DFT results

Crystal & Method & Remark & Result \\
\hline
the reaction BHCl* → BH* + Cl* on Rh(111) & r2SCAN+rVV10//rev-vdW-DF2 & the same calculation in rev-vdW-DF2 missed its lab check; the slab's lower magnetic state isn't used & forward barrier E_a,fwd, referenced to the adsorbed reactant 0.07 eV \\
N2* → 2 N* on Ir(211) & rev-vdW-DF2 & this method missed its lab check; a much lower path may exist & forward barrier E_a,fwd, referenced to the adsorbed reactant 1.50 eV; apparent activation barrier, referenced to the gas-phase reactant 0.51 eV \\
elementary step C2H6* → 2CH3* on the Ru(0001) surface & rev-vdW-DF2 & this method missed its lab check & forward barrier E_a,fwd, referenced to the adsorbed reactant 2.03 eV; apparent activation barrier, referenced to the gas-phase reactant 1.76 eV \\
splitting of Mo(PF3)3* into co-products Mo(PF3)2* and PF3* on the (110) face of molybdenum & RPBE//rev-vdW-DF2 & the saddle is mainly another motion than the bond's breaking & forward barrier E_a,fwd, referenced to the adsorbed reactant 0.15 eV \\